First-principles data

Nb2Cr2CN(110) in P4mm, tetragonal, 8.6 Å film | MACE-MPA-0 (machine-learned potential) | surface energy 1.98 J/m^2
rutile molybdenum(IV) oxide(001) in P42/mnm, tetragonal, 5.4 Å film | r²SCAN+rVV10 (remark: doubtful: it includes the strain energy of another functional's geometry) | surface energy 1.55 J/m^2
RhPtAl2 in P4/mmm, (110) surface, 4.4 Å film | DFT (PBEsol) (remark: doubtful: it includes the strain energy of another functional's geometry) | surface energy 1.64 J/m^2
Al3P2As(11-20) in P3m1, trigonal, 9.8 Å film | PBE+D3(BJ) (remark: doubtful: it includes the strain energy of another functional's geometry) | surface energy 1.10 J/m^2
wurtzite zinc monoxide(10-10) in P63mc, hexagonal, 8.4 Å film | MACE-MPA-0 (machine-learned potential) | surface energy 0.88 J/m^2
RuAl2(110) in I4/mmm, tetragonal, 13.4 Å film | DFT (PBEsol) (remark: doubtful: it includes the strain energy of another functional's geometry) | surface energy 1.98 J/m^2
IrPdSi2 in Pmn21, (010) surface, 10.8 Å film | DFT (PBEsol) | surface energy 2.43 J/m^2
Cd2P3Cl(001) in C2/c, monoclinic, 15.1 Å film | DFT (PBE) | surface energy 0.65 J/m^2